First-principles data

## AgAuCl4 (silver tetrachloroaurate) in C2/m
PBEsol+D3(BJ) results
calculated band gap: 0.52 eV

## Mg2C3 in Pnnm
DFT-PBEsol results
elastic Debye temperature: 641.7 K

## C2N2Se in Pbca, in the unit cell of C2N2S
r²SCAN+D3(BJ) results
calculated smallest direct gap: 3.622 eV

## Mn4NbZr3 in Pmmm
DFT-PBEsol results
net moment: 0.18 μB per atom